Simulation summary

extra Ti atom in FSG dielectric (SiOF) (7% F), for q = +2, averaged over cells with only the lowest-energy site of each counted by r2SCAN (remark: the glass is a bond-switching model) => Bader charge of Ti 1.64 e, spin moment of the whole cell (N↑ − N↓) 2 μB
interstitial Ti in p-OSG (SiCOH), CH3/Si = 2/3, q = +1, cell-to-cell mean by r2SCAN (remark: the glass is a bond-switching model; an electronic state is unsure) => Bader charge of titanium (Ti) at the saddle point of the diffusion hop 1.10 e, total spin magnetic moment at the top of the migration barrier 2.3 μB, distance from Ti to its nearest atom at the transition state of migration 1.98 Å, E_strain of the glass (transition state of migration) 1.32 eV
an extra Ti atom in amorphous Pd80Si20, relaxed from the largest voids, mean over sites by r2SCAN (remark: a learned potential made the glass) => net Bader charge on Ti at the saddle point of the lowest-barrier jump 1.56 e, Bader volume of Ti at the saddle point of the lowest-barrier hop 9.4 Å³, μ(Ti) at the saddle point, lowest-barrier hop 0 μB, minimum Ti–neighbour separation at the saddle point of the most facile hop 2.38 Å
NbSi2 (space group P6222), titanium interstitial by r2SCAN => Bader charge on Ti 0.96 e, Ti site moment, m(Ti) 0 μB, V_rel 20.2 Å³, nearest Ti–Si separation 2.33 Å, nearest Ti–Nb separation 2.55 Å
clean (110)-oriented GaAs surface, Ti atom (in Cl3Ti; bonded to 3 Cl, and to As of the surface) of the adsorbed product of the step TiCl4 → TiCl3* + Cl*, adsorption density 0.74 nm⁻² by r2SCAN on r2SCAN+rVV10 geometries (remark: the product may have lower forms; less sure, as electrons probably drifted into a level that the hole pulls down) => Bader charge of Ti with the core hole (hole charge included) 1.49 e, number of electrons gained by the adsorbate on core-hole formation from Bader analysis, which overestimates the charge transfer 0.92
a-HfO2 with OH coverage of 6.7 nm⁻², Ti atom (bonded to 4 F, and to 2 O of the surface) of intact adsorbed TiF4, adsorption density 0.84 nm⁻² by r2SCAN on r2SCAN+rVV10 geometries (remark: one small patch, and a learned potential made the glass; partly dissociated, with a bond stretched by over 18%; a bond of the surface opens; less sure, as electrons probably drifted into a level that the hole pulls down) => Bader charge of Ti with the core hole (hole charge included) 2.25 e, number of electrons gained by the adsorbate on core-hole formation from Bader analysis, which overestimates the charge transfer 0.68
bare C54-TiSi2(001), surface Ti atom (bonded to 7 Si, and to 5 C of the adsorbate; 0.4 Å above the adsorbate-free surface's top heavy atom) beside reacted TiCp(NMe2)3 (split into C6H18N3Ti (on Si and Ti) and C5H5 (on Ti)), coverage 0.64 per nm² by r2SCAN on r2SCAN+rVV10 geometries (remark: the thin slab distorts; the surface is metastable, as it has a lower form; other products may be lower) => Bader atomic charge q(Ti) in the electronic ground state 1.38 e, Bader charge of Ti with the core hole (hole charge included) 0.98 e
clean (110)-oriented InP surface, Ti atom (in Cl3Ti; bonded to 3 Cl, and to P of the surface) of the adsorbed product of the step TiCl4 → TiCl3* + Cl*, adsorption density 0.68 nm⁻² by r2SCAN on r2SCAN+rVV10 geometries (remark: the product may have lower forms; less sure, as electrons probably drifted into a level that the hole pulls down) => Bader charge of Ti with the core hole (hole charge included) 1.50 e, number of electrons gained by the adsorbate on core-hole formation from Bader analysis, which overestimates the charge transfer 0.94
chlorinated rutile TiO2(110), with 2.6 terminal Cl and 2.6 bridging Cl per nm², surface Ti atom (bonded to 5 O, and to O of the adsorbate; 2.5 Å below the adsorbate-free surface's top heavy atom) beside intact adsorbed HCOOH, coverage 0.87 per nm² by r2SCAN on r2SCAN+rVV10 geometries (remark: less sure, as electrons probably drifted into a level that the hole pulls down) => Bader charge of Ti with the core hole (hole charge included) 2.12 e
4H-SiC, complex formed by a substitutional fluorine impurity at the carbon site and a substitutional titanium impurity at the silicon site, 4H polytype, charge +3, on the C site with 4 Si at 1.88 to 1.90 Å and the Si site with 4 C at 1.88 to 1.89 Å, atom: Ti with 3 C at 1.96 to 2.00 Å and 1 F at 2.02 Å, part of the defect by r2SCAN => ground-state q_Bader(Ti) 1.79 e
monoclinic ZrO2 (space group P21/c), complex formed by a substitutional calcium impurity at the zirconium site and a substitutional titanium impurity at the zirconium site, charge -2, atom: Ti with 7 O at 1.79 to 2.66 Å, part of the defect by r2SCAN => ground-state q_Bader(Ti) 2.29 e
bare Ti(0001), surface Ti atom (bonded to 9 Ti, and to O, F and C of the adsorbate; level with the adsorbate-free surface's top heavy atom) beside reacted hexafluoroacetylacetone (enol) (split into C5HF4O2 (on Ti), 2 × F (on Ti) and H (on Ti)), coverage 0.84 per nm² by r2SCAN on r2SCAN+rVV10 geometries (remark: other products may be lower) => Bader atomic charge q(Ti) in the electronic ground state 0.38 e, Bader charge of Ti with the core hole (hole charge included) -0.19 e
(OH + H)/Si0.5Ge0.5(100) (Si–OH and Ge–H on each dimer, alternate sides of the row), Ti atom (in C6H18N3Ti; bonded to 3 N, and to O of the surface) of the adsorbed product of the step O-H* + Ti(NMe2)4 → O-Ti(NMe2)3* + HNMe2, adsorption density 0.82 nm⁻² by r2SCAN on r2SCAN+rVV10 geometries (remark: one random arrangement of the alloy; the product may have lower forms) => Bader atomic charge q(Ti) in the electronic ground state 2.07 e
monoclinic ZrO2(010) slab contacted on both sides by TiN(001), with a surplus of 5.5 O atoms nm⁻², Ti atom (bonded to 1 O at 1.96 Å, 5 N at 2.02 to 2.35 Å and 1 F at 2.08 Å; bonded to the added F; in the electrode's outer plane) at F on O's site (2.0 Å into the monoclinic ZrO2(010) from the electrode's outer plane) in a stack by r2SCAN (remark: one small model of the interface) => net atomic charge of Ti from Bader analysis of the ground state 2.11 e
NH-terminated TiN(111) (1 ML of NH on the sites of the next N layer), surface Ti atom (bonded to 3 N, and to 2 F of the adsorbate; 1.0 Å above the adsorbate-free surface's top heavy atom) beside reacted XeF2 (split into Xe (with no bond to the surface) and 2 × F (on Ti)), adsorption density 1.08 nm⁻² by r2SCAN on r2SCAN+rVV10 geometries (remark: an idealized termination; other products may be lower) => Bader atomic charge q(Ti) in the electronic ground state 2.24 e, Bader charge of Ti with the core hole (hole charge included) 1.92 e
RuSi (space group Pm-3m), Ti migration by the vacancy mechanism, on Si's site, paired with a vacancy of Si by r2SCAN => QTAIM (Bader) net atomic charge of Ti at the saddle point 1.40 e, m_Ti at the TS 0 μB, V_rel (saddle point) 3.2 Å³, minimum Ti-Ru distance at the transition state 2.32 Å